interstitial H near the interface of HfSiO4 on Si(001), 0.2 Å into the amorphous HfSiO4 from interface 1, the upper (001) face of Si against HfSiO4, bonded to 1 Si at charge +1, bonded to 1 Si at charge -1
functional: HSE06 hybrid DFT
remark: one site in one model; one charge is only metastable; not converged with the cell's size; its depth differs with its charge; this method missed its lab check
(+1/-1) charge transition level above the Si VBM: 1.23 eV
(+1/-1) charge transition level below the CBM of Si: -0.10 eV
ε(+1/-1) − E_VBM, a-HfSiO4: 3.99 eV
(+1/-1) charge transition level below the CBM of amorphous HfSiO4: 1.91 eV

Mn-doped Si (Fd-3m, 3.12 at.% substitutional Mn, 1.5×10²¹ cm⁻³), neutral dopants on a regular lattice, r2SCAN cell of the dopant-free crystal, SOC off
functional: r2SCAN meta-GGA
remark: not checked against measurements; its carriers are neither clearly free nor bound; the valence band edge is ill-defined
mean energy of the minority-spin Mn d level in the valence band (above the valence band edge): -0.77 eV
bottom of the minority-spin Mn d level in the valence band (above the valence band edge): -1.18 eV
top of the minority-spin Mn d level in the valence band (above the valence band edge): -0.340 eV
filling of the minority-spin Mn d level in the valence band: 100 %
share on Mn of the minority-spin Mn d level in the valence band: 31 %

hydroxylated monoclinic HfO2(-111) surface (2.3 terminal OH/nm², 2.3 bridging OH/nm²), C atom (in C5H12CuSi; bonded to H, C, Si and Cu) of the adsorbed product of the step O-H* + Cu(hfac)(vtms) → O-Cu(vtms)* + Hhfac (vtms = vinyltrimethylsilane), θ = 0.76 nm⁻²
functional: PBEsol ΔSCF on r2SCAN+rVV10 geometries
remark: not checked against measurements; the product may have lower forms; less sure, as electrons probably drifted into a level that the hole pulls down
core-level C 1s binding-energy shift (relative to C bonded to H, C, Si and Cu in gaseous Cu(hfac)(vtms)): -0.84 eV

bare Cu(111), surface Cu atom (bonded to 9 Cu, and to Ti of the adsorbate; level with the adsorbate-free surface's top heavy atom) beside intact adsorbed Ti(OMe)4, coverage 1.14 per nm²
functional: r2SCAN+rVV10
min. Cu-Cu bond distance: 2.48 angstrom
maximum bond distance r_max(Cu–Cu): 2.55 angstrom
Cu–Ti(ads) bond length: 3.17 angstrom

(101) surface of α-cristobalite SiO2 with a single-silanol density of 4.9 nm⁻², etch step (*O)3Si(CH3) + Cl(g) → (*O)3Si(CH2•) + HCl(g) (Cl• taking H), in-plane cell area of 1.63 nm²
functional: rev-vdW-DF2//r2SCAN+rVV10
remark: r2SCAN+rVV10 missed its lab check on barriers; semilocal DFT tends to lower or remove radicals' barriers
activation energy from the adsorbed state: 0.12 eV
largest forward energy span between any two states of the reaction profile, including desorption: 0.50 eV

beta-Ga2O3, S_O-S_O associate, charge +1, spin 1/2, on the O site with 3 Ga at a mean 1.91 Å and the O site with 3 Ga at a mean 1.91 Å, about Ci symmetry, nucleus: S with 3 Ga at 2.22 to 2.36 Å and 1 S at 2.44 Å, part of the defect and with the most spin, mean of 2 alike
functional: PBEsol on HSE06 geometries
remark: this charge is never the stable one; the isotropic part lacks core polarization
isotropic component of the sulfur-33 hyperfine interaction: 101 MHz
anisotropic ³³S hyperfine parameter b (A∥ = a + 2b): 34.4 MHz

low-density non-crystalline InGaZnO4 (mass density 5.24 g/cm³), O atom (neighbours Ga at 1.80 Å (which has 4 O), In at 2.06 Å (5 O), Zn at 2.19 Å (5 O)), quenched structure 5, no defects, broadening of 1 eV, energy axis shifted so the ZnO peak matches experiment
functional: r2SCAN with a full core hole
remark: not checked against measurements; a learned potential made the glass
O K-edge absorption intensity at the top of peak 1 of 3 (as a cross section): 1.01 Mb
absolute height of the 2nd of 3 peaks in the oxygen K-edge absorption spectrum: 0.78 Mb
photoabsorption cross-section σ at the 3rd of 3 O K-edge peaks: 0.50 Mb

c-BN, O_N-C_N associate, charge +1, spin 1/2, about C1 symmetry, nucleus: N with 4 B at 1.56 to 1.59 Å, 2.51 Å from the atom with the most spin
functional: HSE06 hybrid DFT
¹⁴N principal hyperfine coupling constant (smallest in magnitude): 2.36 MHz
¹⁴N A-tensor eigenvalue of intermediate magnitude: 2.43 MHz
¹⁴N hyperfine A-tensor eigenvalue with the largest absolute value: 11.8 MHz
core spin-polarisation contribution to the ¹⁴N Fermi contact term: -3.02 MHz